Compound & Space group & Case & Functional & Remark & Result \\
\hline
SiC & P63mc & Nb on Si's site at the C core of the basal 90° Shockley partial, 4H polytype, Burgers vector 1/3⟨1-100⟩, line along ⟨11-20⟩, glide plane (0001), core structure: glide set, with the single-period reconstruction, one defect per 12.3 Å of line & DFT-r2SCAN & not checked against measurements & (+1/0) transition level above the bulk valence band maximum for the defect at the dislocation core 0.96 eV; (0/-1) transition level above the bulk valence band maximum for the defect at the dislocation core 1.27 eV; ε(+1/0) − E_VBM in the bulk 1.78 eV; ε(0/-1) − E_VBM in the bulk 2.43 eV \\
GaP & F-43m & P-site Si at the 90° Ga-core Shockley partial, Burgers vector 1/6⟨112⟩, line along ⟨110⟩, glide plane (111), core structure: glide set, with the double-period reconstruction, one defect per 15.4 Å of line & DFT-r2SCAN & not checked against measurements & ε(0/-1) − E_VBM in the bulk 0.08 eV \\
AsGa & F-43m & vacancy on the As sublattice at the As core of the vacancy-type Frank partial, Burgers vector 1/3⟨111⟩, line along ⟨110⟩, fault plane (111), lowest core structure found, one defect per 16.0 Å of line & DFT-r2SCAN & not checked against measurements; includes the potential of a charged line, which depends on the cell & (+1/0) transition level above the bulk valence band maximum for the defect at the dislocation core 0.48 eV; (0/-1) transition level above the bulk valence band maximum for the defect at the dislocation core 0.71 eV \\